Computed values

With DFT (r2SCAN), we obtain for NaInTi(PO₄)₂(SO₄) (Cc, monoclinic) a cell volume per atom of 13.2 Å^3/atom. With DFT (r2SCAN), we obtain for the (213̄1) Ag₆BiF₁₂ surface (R3̄, rhombohedral) an E_surf of 0.27 J/m2. With r2SCAN+U, we obtain for manganosite (manganous oxide) a mean free path at which the normalized cumulative κ_ph reaches 0.5 at 300 K in r²SCAN+U BTE calculations of 60.2 nm and a four-phonon scattering fraction for heat-carrying modes at 300 K from the Boltzmann transport equation with r2SCAN+U of 18.0 %. With DFT (r2SCAN), we obtain for Sc₂TiIr₅B₂ (P4/mbm, tetragonal) a second-highest principal plasma energy divided by the highest of 0.15, an α_sol (flat surface) of 47 %, a T_vis (daylight, 10 nm thick film) of 19 %, a plasmonic FOM (−Re ε/Im ε) at 633 nm of 0.00, a 633 nm reflectivity of 51 % and a reflectivity difference ΔR between polarisations at λ = 633 nm of 3 points. Calculations on the (110) surface of MgZr3N (Pm-3m) with DFT (r2SCAN) yield a WF of 3.40 eV. Calculations on pyrochlore Mn₂In₂O₇ (gap: G0W0, wavelength: 589, thickness: 30) with r2SCAN+rVV10 with independent particles and G0W0's gap, where absorption reaches 1 per μm (remark: by direct transitions alone, 1.22 eV above the indirect gap) yield a threshold energy hν for an absorption coefficient of 1 per micron of 3.38 eV. With DFT (r2SCAN), we obtain for Sr₃Ni₄As₄ (Immm, orthorhombic) a cell volume per atom of 19.4 Å^3/atom. Calculations on Cu₃SiS₄ (I4̄2m, tetragonal) with a learned potential, quasi-harmonic to first order, on a structure that the potential relaxed and DFT didn't yield a coefficient of linear thermal expansion parallel to c at 300 K (machine learning force field) of 8.1 ppm/°C. With strained cells' levels (r2SCAN, without spin-orbit coupling), we obtain for Cs₂Te₃ (Cmc2₁, orthorhombic) a hole deformation potential Ξ_h of 1.1 eV. With Boltzmann equation in r2SCAN+rVV10, we obtain for TlInS2-III (P63/mmc) a r2SCAN BTE coherent share of κ_lat at 300 K of 9.32 %, a max/min LTC anisotropy at 300 K (DFT-r2SCAN + BTE) of 1.41, a minimum over directions of the lattice thermal conductivity κ_l at 300 K from r2SCAN Boltzmann transport of 1.30 W m-1 K-1, a mean ratio of phonon line width to phonon frequency at 300 K (DFT-BTE, r2SCAN) of 5.15 % and an isotropic average of the lattice thermal conductivity tensor at 300 K (Boltzmann transport, r2SCAN meta-GGA) of 1.65 W m-1 K-1. Calculations on the (001) surface of Fe2Ir (Cmcm) with DFT (r2SCAN) yield a WF of 4.97 eV. With hybrid DFT (HSE06), we obtain for MgAlCrS₄ (Imma, orthorhombic) a calculated VBM–CBM gap of 2.81 eV. Calculations on SrLaO₂Br (Cmcm, orthorhombic) with perturbation theory (r2SCAN) yield an ε_inf specified in the AMSET settings of 3.6. With derived from AMSET without the carriers' screening of phonons (r2SCAN's bands fitted to HSE06's, with spin-orbit coupling), and from the phonons' Boltzmann equation (r2SCAN), we obtain for ZnBe₂Se₃ (Cc, monoclinic) a maximum p-type thermoelectric figure of merit at 900 K (κ_L scaled from 300 K) of 0.201. With perturbation theory (r2SCAN), we obtain for CaCd₂O₃ (Immm, orthorhombic) an ε_inf specified in the AMSET settings of 4.8. Calculations on Pd₅GaAs (P4/mmm, tetragonal) with DFT (r2SCAN) yield a ΔE_f of -0.50 eV atom⁻¹. With DFT (r2SCAN), we obtain for BiAuO2 (P21/m) (remark: with spin-orbit coupling) a decomposition energy ΔE_d (compound minus competing phases) of 66 meV/atom. With DFT (r2SCAN), we obtain for the (21-30) surface of kotulskite (PdTe) (P63/mmc) a WF of 4.88 eV. Calculations on YMg₄Cu (Cmmm, orthorhombic) with DFT (r2SCAN) yield a ρ_calc of 3.14 g/cc, a decomposition energy ΔE_d (compound minus competing phases) of -2 meV/atom, an atomization energy per atom of 2.60 eV atom⁻¹ and an electronic DOS g(E_F) of 0.49 per eV per atom. With the Boltzmann equation for a metal (on r2SCAN's electron-phonon coupling, with PBEsol's spin-orbit correction), we obtain for Hf₂AlN MAX phase an electron λ_mfp (300 K, r2SCAN, any SOC correction applied) of 8.3 nm, a r2SCAN electron-phonon resistivity at 300 K, SOC-corrected where applicable of 20.13 μΩ cm, a ρ(300 K) for 8 nm × 8 nm wire (r2SCAN, SOC-corrected where applicable) of 32.0 μΩ cm, a r2SCAN Drude scattering time τ of electrons at 300 K, including any SOC correction of 13.4 fs, a r2SCAN electrical resistivity anisotropy ratio (max/min, including any SOC correction) of 1.53 and a ρ_ph(300 K) along the best-conducting direction (r2SCAN, SOC-corrected where applicable) of 17.81 μΩ cm. With r2SCAN+rVV10, we obtain for the (10-11) surface of YBi3S6 (R-3) an E_surf of 0.47 J/m2. Calculations on BaGe₆N₈ (Imm2, orthorhombic) (no spin) with DFT (r2SCAN) yield a ρ_calc of 5.48 g/cc and an atomization energy per atom of 4.60 eV atom⁻¹. Calculations on PrSmTe₃ (Pnma, orthorhombic) with DFT (r2SCAN) yield a phononic thermal conductivity κ_ph parallel to the crystallographic a axis at 300 K from the BTE at the r2SCAN level of 1.61 W m-1 K-1, a r2SCAN lattice thermal conductivity κ_L in the b direction at 300 K from the phonon Boltzmann equation of 2.28 W m-1 K-1, a κ_L along c at 300 K (r2SCAN-BTE) of 1.37 W m-1 K-1, a mean free path above which phonons carry half of the heat at 300 K (Boltzmann transport, r²SCAN) of 14.9 nm, a direction-averaged phonon thermal conductivity of the isotopically pure crystal at 300 K from the Boltzmann transport equation with r2SCAN of 1.79 W m-1 K-1 and a 4-phonon to total scattering rate ratio τ_4ph⁻¹/τ_tot⁻¹ for heat-carrying modes at 300 K (r2SCAN) of 7.9 %. Calculations on BaTi6O13 (P-1) with DFT (r2SCAN) yield a LTC in the direction of easiest heat flow at 300 K from the phonon Boltzmann equation at the r2SCAN level of 2.54 W m-1 K-1.